Calculated properties

Formula; Symmetry; Method; Modulus of rigidity (G) [GPa]; Elastic modulus [GPa]; experiment
hexagonal AlSiTi₆; P6̄m2; r2SCAN; 43; 117; -
LiCrGe2O6; C2/c; r²SCAN+U; 59; 151; -
tetragonal Hf₂InPd₂; P4/mbm; PBEsol; 59; 157; -
monoclinic Co₄Fe₅Ge; C2/m; r2SCAN; 109; 274; -
Bi3TeS2; P-3m1; r²SCAN+rVV10; 18; 46; -
triclinic Na₆O₂₄ScSi₆Ta₃; P1; r2SCAN; 63; 157; -
cubic Ag₇Sn; Fm3̄m; r²SCAN+rVV10; 31; 84; -
triclinic GeO₆V₂; P1̄; r²SCAN+U; 70; 182; -
orthorhombic AsMgPSi; I2₁2₁2₁; r2SCAN; 35; 90; -
orthorhombic Nb₃Zr; Immm; r2SCAN; 31; 86; Nb0.75Zr0.25 (alloy): Young's modulus 77.2 GPa (polycrystal, 77 K, 0.25 mm wire)
tetragonal Ca₃O₇Ti₂; I4/mmm; r2SCAN; 97; 244; -
monoclinic GeHgSe; P2₁/m; r²SCAN+rVV10; 11; 30; -
Ca3Rh7B2; R-3m; r2SCAN; 57; 151; -
hexagonal NaNbSe₂; P6₃/mmc; r²SCAN+rVV10; 47; 115; -
orthorhombic CuNiS₂; Cmc2₁; r²SCAN+rVV10; 19; 53; -
Pt3Bi2Se2; C2/m; r2SCAN; 15; 41; -